Simulation summary

At the DFT-r2SCAN level, a bismuth substitutional on arsenic (Bi_As) (site 4 of 4) in monoclinic Ga5AlN2As4 (space group Cm, no. 8) (1 of 12 replaced) shows a lattice constant a of 16.06 Å, a lattice constant b of 3.775 Å, a lattice constant c of 7.630 Å, a mean distance from the doped site to its 4 nearest neighbours of 2.596 Å and a change in volume per atom of 2.223 %.
At the DFT-PBEsol level, a (110)-oriented slab of Ru4RhAl5 (~9 Å slab cut parallel to the {310} planes of the cubic parent structure) shows a lattice constant a of 2.966 Å, a lattice constant b of 9.420 Å, a mean distance to the nearest neighbour of 2.515 Å and a height between the outermost atoms of 8.179 Å.
At the DFT-r2SCAN level, a lithium substitutional on zinc (Li_Zn) (4-fold site) in orthorhombic Sr2Zn3InAl4 (space group C222, no. 21) (1 of 9 replaced) shows a lattice constant a of 6.195 Å, a lattice constant b of 6.206 Å, a lattice constant c of 11.31 Å, a mean distance from the doped site to its 4 nearest neighbours of 2.827 Å and a change in volume per atom of 0.842 %.
At the DFT-r2SCAN level, HfNb2P (space group Cmcm) shows a lattice constant a of 3.510 Å, a lattice constant b of 9.908 Å, a lattice constant c of 8.015 Å, a density of 9.418 g/cm³, a mean distance to the nearest neighbour of 2.593 Å and a shortest distance between two atoms of 2.545 Å.